Simulation summary

[DFT-HSE06] Ti₆Al₇ (space group R3̄m), Ga_Al (6-fold site), 1 in every 28 substituted: average DOS within approximately ±0.4 eV of the Fermi level = 0.377 states/eV per atom
[HISS] Al₄NAs₃ (space group C2), Hᵢ⁰, 48 atoms per supercell: average DOS within approximately ±0.4 eV of the Fermi level = 0.121 states/eV per atom
[TM] BaSr₃La₂O₆ (space group C2): average DOS within approximately ±0.4 eV of the Fermi level = 0.269 states/eV per atom
[optPBE-vdW] TiCr₂AlC₂ (space group P6₃/mmc), Si_C, 1 in every 16 substituted: average DOS within approximately ±0.4 eV of the Fermi level = 0.730 states/eV per atom, spin polarisation near the Fermi level = 19.40 %, total spin moment m_s of the cell = 14.03 Bohr magnetons, largest atomic spin magnetic moment = 1.189 Bohr magnetons
[DFT-HSE06] Zn₄Al₃ (space group P6₃/m), Zn_Al⁰, 28 atoms per supercell: average DOS within approximately ±0.4 eV of the Fermi level = 0.308 states/eV per atom
[DFT (LDA)] TaPd2 (space group Fmmm): average DOS within approximately ±0.4 eV of the Fermi level = 0.560 states/eV per atom
[DFT-HSE06] SrCuO₂ (space group Cmcm), H_O (3-fold site), 1 in every 16 substituted: average DOS within approximately ±0.4 eV of the Fermi level = 0.122 states/eV per atom
[DFT-PBEsol] B20 PtAl (space group P213), Sb substituting for Pt, 1 in 16: average DOS within approximately ±0.4 eV of the Fermi level = 0.243 states/eV per atom